Task: estimate the harmonic transition-state theory on optB88-vdW//rev-vdW-DF2 result for cyclo[CH(O)CHCHCHCHCH]* decomposition to C6H6* and adsorbed atomic oxygen on the (321) surface of molybdenum (remark: the same calculation in rev-vdW-DF2 missed its lab check on barriers).
Answer: lg(k_fwd/s⁻¹) at 200 °C 11.9, lg(k_fwd/s⁻¹) at 300 °C 12.2, lg(k_fwd/s⁻¹) at 400 °C 12.5 and log10 of the site-normalized backward rate constant in s⁻¹ at unit coverages, 300 °C -2.4

Q: What does harmonic transition-state theory on RPBE//rev-vdW-DF2 give for decomposition of adsorbed CCHCH2CCCHC to adsorbed CHCCCH2CHC and adsorbed atomic carbon on the Ir(111) surface?
A: The lg(k_fwd/s⁻¹) at 200 °C is -1.8, the lg(k_fwd/s⁻¹) at 300 °C is 0.8, the lg(k_fwd/s⁻¹) at 400 °C is 2.7 and the log10 of the site-normalized backward rate constant in s⁻¹ at unit coverages, 300 °C is 1.4.